First-principles data

1. beta-Ga2O3, Ga-site vanadium, on Ga bonded to 6 O at 2.00 Å on average, magnetization 0 μB per cell at charge +2 and 1 μB per cell at charge +1, not the lowest-energy form at charge +2: DD-r2SCAN (remark: from an extrapolated curve; such barriers missed their lab check, and real ones can be far lower) electron capture barrier E_b (classical, CCD, initial charge state q = +2) 1.61 eV
2. α-BeO, Be-site B, total spin moment of 1 μB in the -2 charge state and 0 μB in the -3 charge state, with a metastable structure in the -3 charge state: hybrid DFT (HSE06) (remark: it has rearranged away from the named sites; one charge is never the lowest (negative U); such barriers missed their lab check, and real ones can be far lower) electron capture barrier E_b (classical, CCD, initial charge state q = -2) 0.06 eV, Marcus activation energy for electron capture by the defect in charge state -2 0.06 eV
3. monoclinic HfO2 (No. 14), oxygen–hafnium divacancy, 3-fold Hf-coordinated O site, mean distance 2.08 Å, total magnetic moment 1 μB for q = -1 and 0 μB for q = -2: HISS (remark: one charge is never the lowest (negative U); such barriers missed their lab check, and real ones can be far lower) electron capture barrier E_b (classical, CCD, initial charge state q = -1) 1.21 eV, Marcus activation energy for electron capture by the defect in charge state -1 1.09 eV
4. rhombohedral AlLaO3 (No. 167), Al-site Bi, total magnetic moment 1 μB for q = +1 and 0 μB for q = 0: DFT (r2SCAN) (remark: one charge is never the lowest (negative U); such barriers missed their lab check, and real ones can be far lower) electron capture barrier E_b (classical, CCD, initial charge state q = +1) 0.60 eV, Marcus activation energy for electron capture by the defect in charge state +1 0.27 eV, ΔE_b for hole capture, q = 0 (classical, from potential energy curves along the configuration coordinate) 0.35 eV, Marcus activation energy for hole capture by the defect in charge state 0 0.24 eV
5. m-O2Zr, O-site N, on O bonded to 3 Zr at 2.09 Å on average, magnetization 1 μB per cell at charge +2 and 0 μB per cell at charge +1, not the lowest-energy form at charge +1: DFT (r2SCAN) (remark: it has rearranged away from the named sites; one charge is never the lowest (negative U); such barriers missed their lab check, and real ones can be far lower) electron capture barrier E_b (classical, CCD, initial charge state q = +2) 1.26 eV, Marcus activation energy for electron capture by the defect in charge state +2 0.36 eV
6. alpha-quartz O2Si (No. 154), interstitial Cu atom next to O-site C, total spin moment of 1 μB in the 0 charge state and 0 μB in the -1 charge state, with a metastable structure in the -1 charge state: DD-r2SCAN (remark: such barriers missed their lab check, and real ones can be far lower) electron capture barrier E_b (classical, CCD, initial charge state q = 0) 1.16 eV, Marcus activation energy for electron capture by the defect in charge state 0 0.98 eV
7. c-Si, interstitial Ni atom next to In on a lattice site, total spin moment of 1 μB in the 0 charge state and 0 μB in the -1 charge state, with a metastable structure in the 0 charge state: hybrid DFT (HSE06) (remark: from an extrapolated curve; such barriers missed their lab check, and real ones can be far lower) ΔE_b for hole capture, q = -1 (classical, from potential energy curves along the configuration coordinate) 0.12 eV
8. rutile TiO2 (P42/mnm), Mn on Ti's site, net spin 4 μB at charge -1 and 5 μB at charge -2: DD-r2SCAN (remark: depends on the cell's size; the host also self-traps holes; from an extrapolated curve; such barriers missed their lab check, and real ones can be far lower) ΔE_b for hole capture, q = -2 (classical, from potential energy curves along the configuration coordinate) 0.32 eV, Marcus activation energy for hole capture by the defect in charge state -2 0.32 eV
9. cubic AsB, B-site Mn, total magnetic moment 3 μB for q = +1 and 4 μB for q = 0: hybrid DFT (HSE06) (remark: may be a broken-symmetry spin state; such barriers missed their lab check, and real ones can be far lower) ΔE_b for hole capture, q = 0 (classical, from potential energy curves along the configuration coordinate) 0.00 eV, Marcus activation energy for hole capture by the defect in charge state 0 0.00 eV
10. diamond (C), Mg on a lattice site next to Ge on a lattice site, total magnetic moment 1 μB for q = +1 and 0 μB for q = 0: DD-r2SCAN (remark: it has rearranged away from the named sites; from an extrapolated curve; such barriers missed their lab check, and real ones can be far lower) ΔE_b for hole capture, q = 0 (classical, from potential energy curves along the configuration coordinate) 0.83 eV
11. HfO4Zr (No. 7), Hf-site Ge, total magnetic moment 0 μB for q = 0 and 1 μB for q = -1: DD-r2SCAN (remark: one charge is never the lowest (negative U); one vibration describes it poorly; from an extrapolated curve; such barriers missed their lab check, and real ones can be far lower) electron capture barrier E_b (classical, CCD, initial charge state q = 0) 0.01 eV, Marcus activation energy for electron capture by the defect in charge state 0 0.01 eV
12. 4H-CSi (No. 186), interstitial O atom next to the Si vacancy, at the h site of Si, total magnetic moment 1 μ_B for q = +1 and 0 μ_B for q = 0: DD-r2SCAN (remark: the same atoms are lower as another defect; the spin is unsure; may be a broken-symmetry spin state; the carrier changes its orbital on the way; such barriers missed their lab check, and real ones can be far lower) ΔE_b for hole capture, q = 0 (classical, from potential energy curves along the configuration coordinate) 0.12 eV